MoZn2O4 (#15), +1.2% axial strain in the [010] direction
functional: GLLB-SC
calculated energy gap: 1.2 eV